Compound & Symmetry & System & Functional & Tensile surface stress averaged over directions [N/m] \\
\hline
Rb2CuBr3 & Pnma & (013) surface, ending in Cu over Rb & r²SCAN+rVV10 & 0.1 \\
BaRh$_2$P$_2$ (101) surface & I4/mmm, no. 139 & P-terminated, with Rh beneath & DFT (r2SCAN) & 0.5 \\